DFT results

hybrid DFT (HSE06) run on Mg2Hg4SeS5 (space group Cm, No. 8) finished: mass per unit volume = 5.948 g cm⁻³, ⟨dNN⟩ = 2.498 Å, unit cell dimension a = 7.192 Å, unit-cell edge length b = 12.44 Å, c-axis length = 7.192 Å, conventional-cell β = 109.0 degrees
DFT (PBEsol) run on CaSb2SnO6 (space group R3, No. 146) finished: mass per unit volume = 5.274 g cm⁻³, ⟨dNN⟩ = 2.055 Å, unit cell dimension a = 5.915 Å, c-axis length = 15.53 Å, mean distance between the antimony site and the 6 closest atoms = 2.472 Å